Computed values

Y₂CuAl₈ (space group P4/mmm) was studied in r²SCAN, where its bulk modulus B0 equals 82 GPa. Within r²SCAN, MgHgS₂ (space group Pna2₁) is found to have a bulk modulus B0 of 59 GPa. LaSc₃ (space group P-6m2) was studied in r²SCAN, where its bulk modulus B0 equals 44 GPa. Within r2SCAN+rVV10, BaS₂F₁₀ (space group C2/c) is found to have a bulk modulus B0 of 19 GPa. BeAlB (space group F-43m) was studied in r²SCAN, where its bulk modulus B0 equals 146 GPa. Within r2SCAN+rVV10, C₅H₈O₅ (space group C2) is found to have a bulk modulus B0 of 16 GPa. V₄MoSe₉S (space group R3m) was studied in r2SCAN+rVV10, where its bulk modulus B0 equals 45 GPa. Within r²SCAN, MgRu4Sn6 (space group I-42m) is found to have a bulk modulus B0 of 122 GPa. Within r²SCAN, NbVWRu (space group F-43m) is found to have a bulk modulus B0 of 254 GPa. Ti₂ON₂ (space group P1) was studied in r²SCAN, where its bulk modulus B0 equals 228 GPa. Within r2SCAN+U, Ti₄V₂O₉ (space group Cc) is found to have a bulk modulus B0 of 197 GPa. Within r²SCAN, Ca₂MgPt₂In₃ (space group Cm) is found to have a bulk modulus B0 of 69 GPa.